dhcp aluminum, (0001) facet, d_slab = 4.7 Å / PBEsol / average nearest-neighbor distance 2.834 angstrom / slab thickness between the outermost nuclei 2.382 angstrom / minimum atomic pair distance r_min 2.834 angstrom
tin carbide in P6₃mc, Bi dopant on a Sn site (site 2 of 2), substituted fraction x = 1/16 / PBE (remark: doubtful) / total spin moment m_s of the cell 0.001 μB / maximum atom-resolved spin moment 0.000 μB
Mg₂O₃Zn in P-3m1, (10-10) facet, d_slab = 10.4 Å / TPSS (remark: doubtful: it includes the strain energy of another functional's geometry) / γ_surf 2.72 J/m^2
CuNbO₃ in R-3c, Mo dopant on a Nb site, substituted fraction x = 1/8 / PW91 (remark: doubtful: it includes the strain energy of another functional's geometry) / substitution energy E_sub 2.68 eV
C₃NbTa₂ in I4/mmm / PET-OMat-S (machine-learned potential) / average volume per atom 11.3 A^3/atom
HfS₁₂Sn₄Zr, atomically thin sheet / LAK (remark: doubtful: it includes the strain energy of another functional's geometry) / mixing energy relative to isostructural HfSn₂S₆ and ZrSn₂S₆ sheets 0.064 meV atom⁻¹
Ga₂KZn₂ in P4/nmm / PBE / cell parameter a 4.440 angstrom / unit-cell parameter c 11.22 angstrom / density ρ 4.643 g/cm3 / average nearest-neighbor distance 2.810 angstrom / minimum atomic pair distance r_min 2.647 angstrom
LuYPCl in R3m / PET-OMAD-S (machine-learned potential) (remark: doubtful: it relaxed to a cell whose proportions differ from the given one's by over 8%) / formation enthalpy -1.50 eV per atom
C₃Ge₂Si₃Sn₂ in P3m1, neutral Li at an interstitial site, 30-atom host supercell, chemical potentials taken from the elemental phases / PBE / formation energy E_f 0.82 eV
CsF₂Rb in R-3m, (11-20) facet, d_slab = 8.4 Å / WC / ionisation energy 4.89 eV
Ge₅SSeTe₃ in Cm, (0 1 0) facet, d_slab = 6.2 Å / HSE06 / calculated minimum direct energy gap 1.151 eV
C₅Hf₃Ta₂ in Immm, B dopant on a C site (next to 2 Hf and 4 Ta), x_B = 10% / PBE / electronic density of states near the Fermi level (within about 0.4 eV) 0.228 states/eV per atom
β-magnesium chloride, atomically thin sheet, layer number N = 1 / PBE0@PBE / ionisation energy 9.60 eV
BaCaGa₄P₄ in P-3m1 / MACE-MPA-0 (machine-learned potential) / average volume per atom 22.6 A^3/atom
Pt₄SSe₇ in Pm, As dopant on a Se site (site 5 of 5), x_As = 14.3% / r2SCAN / electronic density of states near the Fermi level (within about 0.4 eV) 0.202 states/eV per atom
sodium chromate in Cmcm / PBE (remark: doubtful: it includes the strain energy of another functional's geometry) / formation enthalpy -1.93 eV per atom; vs experiment: formation enthalpy = -317.6 kcal/mol (298 K)
cesium tetrabromoaluminate in Pnma, (1 0 0) facet, d_slab = 12.6 Å / PBEsol / γ_surf 0.09 J/m^2
ScInN2 in P3m1 / MACE-MPA-0+D3(BJ) (machine-learned potential) / formation enthalpy -0.90 eV per atom
AgCsF₃ in I4/mcm, Ba dopant on a Cs site, substituted fraction x = 1/6 / BLYP / electronic density of states near the Fermi level (within about 0.4 eV) 0.291 states/eV per atom
skippenite (Bi₂Se₂Te), atomically thin sheet, 3 monolayers / PBE0@PBE / conduction band minimum below the vacuum level 4.41 eV
anatase-type zirconia, F dopant on an O site, x_F = 25% / rSCAN / calculated largest gap near E_F 3.225 eV / calculated energy separation between the highest filled and lowest empty states 0.000 eV; vs experiment: undoped ZrO2 (phase not stated): band gap = 5.7 eV (approximate)
AlGa₂In₃P₆ in C2 / r2SCAN / average volume per atom 22.9 A^3/atom
low cristobalite (silica), (0 0 1) facet, d_slab = 8.8 Å / HSE06@PBE / ionisation energy 9.46 eV; vs experiment: SiO2 (amorphous): ionisation energy = 9.4 eV
InGaAlAs3 in Imm2, (100) surface, 10.3 Å film / PBEsol / ionisation energy 4.96 eV